Simulation summary

| Compound | System | Method | Remark | Activation barrier from the adsorbed reactant [eV] |
|---|---|---|---|---|
| reaction Al(Me-amd)(CH3)* → Al(Me-amd)* + CH3* on Ru(10-11) | Me-amd: N,N'-dimethylacetamidinate | optB88-vdW//rev-vdW-DF2 | the same calculation in rev-vdW-DF2 missed its lab check | 0.59 |
| the reaction MoO2Cl* → MoOCl* + O* on Mo(321) | - | r2SCAN+rVV10//rev-vdW-DF2 | the same calculation in rev-vdW-DF2 missed its lab check | 0.38 |